Computed values

| Compound | Symmetry | System | Functional | Bulk modulus [GPa] |
|---|---|---|---|---|
| RuCoNi | P3m1 | - | DFT-r2SCAN | 244 |
| SOI$_{2}$ | P2$_{1}$/m | - | rev-vdW-DF2 | 11 |
| RbHgTlCl$_{6}$ | P312 | - | DFT-HSE06 | 15 |
| SrSc$_{4}$Ga$_{5}$ | P4/mmm | - | PET-OMAD-S (machine-learned potential) | 67 |
| CdLaAu$_{2}$Zn$_{2}$ | P$\bar{3}$m1 | - | SevenNet-l3i5 (machine-learned potential) | 75 |
| Sr4AuAg3 | Pmm2 | on the lattice of Sr4AuZn3 | SevenNet-0 (machine-learned potential) | 29 |
| Ag$_{2}$CoNiAl$_{4}$ | P4mm | in the Ru$_{2}$CoNiAl$_{4}$ lattice | DFT-r2SCAN | 218 |
| MgHfNi4 | F-43m | - | HSEsol | 179 |